{"compound": "interstitial Cl in a non-crystalline In-Ga-Zn mixed oxide (In:Ga:Zn = 3:1:1 by moles of metal)", "system": "site where it sits as a chloride ion in charge state -1, Cl bonded to two Ga atoms at 2.35 and 2.68 Å, EF at the CBM, relative to ½Cl₂", "method": "DD-PBE0", "remark": "a learned potential made the glass; not checked against measurements; one site in one model", "energy of formation for charge state -1 [eV]": -0.14}
{"compound": "near-interface O vacancy in Al₂O₃/Ge(001)", "system": "3.5 Å into the amorphous Al2O3 from interface 1, the upper (001) face of Ge against Al2O3, at a site bonded to 3 Al, Fermi level at the VBM of Ge, against O2 molecules", "method": "r2SCAN", "remark": "one site in one model; includes a wider rearrangement of the stack; not converged with the cell's size; a lower structure may be missing; not checked against measurements", "formation energy for a defect charge of +2 [eV]": 4.11}
{"compound": "TiCl(ads) on Si-terminated TiSi₂(111), C54 phase", "method": "r²SCAN+rVV10//rev-vdW-DF2", "remark": "the same calculation in rev-vdW-DF2 missed its lab check", "formation energy referenced to solid Ti and gas-phase HCl and H₂ [eV]": -2.52}
{"compound": "Ru(cyclo[CCHCHCHCHCH])(tmm) adsorbed on Ru(0001)", "system": "tmm: trimethylenemethane", "method": "rev-vdW-DF2", "remark": "this method missed its lab check", "formation energy referenced to solid Ru and gas-phase CH₄ and H₂ [eV]": 7.95}
{"compound": "CCHCHCHC adsorbed on IrAl(110) exposing both Al and Ir atoms", "method": "rev-vdW-DF2", "remark": "this method missed its lab check", "formation energy referenced to gas-phase CH₄ and H₂ [eV]": 5.67}
{"compound": "cyclo[CCCHCHCH] adsorbed on Mo/N-terminated β-Mo2N(001)", "method": "r²SCAN+rVV10//rev-vdW-DF2", "remark": "the same calculation in rev-vdW-DF2 missed its lab check", "formation energy referenced to gas-phase CH₄ and H₂ [eV]": 5.19}
{"compound": "TiI adsorbed on Ti₅Si₃(0001) exposing both Si and Ti atoms", "method": "rev-vdW-DF2", "remark": "this method missed its lab check; some starts fell apart, so it may be short-lived", "formation energy referenced to solid Ti and gas-phase HI and H₂ [eV]": -2.55}
{"compound": "N_O in amorphous Ga-Zn oxide (Ga:Zn = 5:1)", "system": "at an O site with original Ga–O bond lengths of 1.87, 1.93 and 1.95 Å, EF at the CBM, referenced to ½N₂ and ½O₂", "method": "HSE06", "remark": "a learned potential made the glass; not checked against measurements, and a related check on crystals missed; one site in one model", "energy of formation for charge state +1 [eV]": 6.10, "energy of formation for charge state -1 [eV]": 3.29}
{"compound": "CH₂ on Mo(110)", "method": "rev-vdW-DF2", "remark": "this method missed its lab check", "formation energy referenced to gas-phase CH₄ and H₂ [eV]": 0.24}
{"compound": "N_O in amorphous In-Ga oxide (In:Ga = 1:2)", "system": "at an O site with original Ga–O bond lengths of 1.87, 1.88 and 2.04 Å, EF at the CBM, referenced to ½N₂ and ½O₂", "method": "HISS", "remark": "a learned potential made the glass; not checked against measurements, and a related check on crystals missed; a single hole may be bound too weakly; one site in one model", "energy of formation for charge state 0 [eV]": 4.41}
{"compound": "Cl-precovered Rh(111) (6.0 Cl per nm²) with adsorbed NH₂", "system": "cell cross-section 1.01 nm^2", "method": "RPBE//rev-vdW-DF2", "remark": "the same calculation in rev-vdW-DF2 missed its lab check on clean surfaces", "formation energy referenced to gas-phase NH₃ and H₂ [eV]": 0.35, "E_ads − E_ads(clean surface), positive if weaker [eV]": 0.27}
{"compound": "an interstitial N2 molecule in amorphous In-Zn oxide (In:Zn = 1:5)", "system": "at a site beside a void where it rests at charge 0 as an N2 molecule, with N bonded to Zn at 2.46 Å, and N bonded to Zn at 2.18 Å, Fermi level at the conduction band minimum, against N2 gas", "method": "HISS", "remark": "a learned potential made the glass; not checked against measurements; without dispersion; one site in one model; includes a lasting rearrangement of the glass", "energy of formation for charge state 0 [eV]": 1.71}